DFT results

* Pd3Ni (space group No. 139): PBEsol+SOC total magnetic moment per atom 0.4 Bohr magnetons per atom
* MnNi2Ga3 (space group No. 123), (110) surface, slab thickness = 7.7 Å: r2SCAN meta-GGA total magnetic moment per atom 0.5 Bohr magnetons per atom
* RuNi5 (space group No. 59), (010) surface, slab thickness = 7.5 Å: DFT (PBEsol) total magnetic moment per atom 0.2 Bohr magnetons per atom
* RuRh2Co (space group No. 123): DFT-LDA total magnetic moment per atom 0.4 Bohr magnetons per atom
* Rb3Mn2Br7 (space group No. 139): r2SCAN meta-GGA (remark: not the ground state) total magnetic moment per atom 0.8 Bohr magnetons per atom
* V4SbSe8 (space group F-43m), (001) surface, 15.3 Å film: DFT (PBEsol) total magnetic moment per atom 0.3 Bohr magnetons per atom
* U4ReOsAl6 (space group No. 164): DFT (PBEsol) (remark: doubtful: the cells may differ in a second way, such as a distortion that only some of them made, so their differences needn't come from the stated change) total magnetic moment per atom 0.7 Bohr magnetons per atom
* LiAgPbMnCl6 (space group No. 146): HISS total magnetic moment per atom 0.5 Bohr magnetons per atom
* Mn4Pt2CuAg (space group No. 21): optB86b-vdW (remark: not the ground state) total magnetic moment per atom 2.0 Bohr magnetons per atom
* Li2UBr6 (space group No. 163): rVV10+SOC (remark: not the ground state) total magnetic moment per atom 0.2 Bohr magnetons per atom
* Li2IrCl6 (lithium hexachloroiridate(IV)) (space group No. 148): PBEsol+SOC total magnetic moment per atom 0.0 Bohr magnetons per atom
* Ti2VSe6 (space group No. 12), two-dimensional (2D) nanosheet, 1-layer: optB88-vdW total magnetic moment per atom 0.1 Bohr magnetons per atom
* Fe3SnGe, (10-11) film, about 8 Å thick (on the ordered crystal's own axes): BLYP total magnetic moment per atom 1.1 Bohr magnetons per atom
* CrSeI (space group No. 59), two-dimensional (2D) nanosheet, 3-layer-thick film: HLE17 total magnetic moment per atom 1.0 Bohr magnetons per atom
* Co2Ni7, (11-20)-oriented slab, roughly 8 Å in thickness, a {211} face of the cubic parent, outermost nickel substituted with copper: HSE06 hybrid DFT total magnetic moment per atom 0.9 Bohr magnetons per atom
* CoPt3 (space group Pmmm), (110) surface, 8.8 Å film: DFT-LDA total magnetic moment per atom 0.7 Bohr magnetons per atom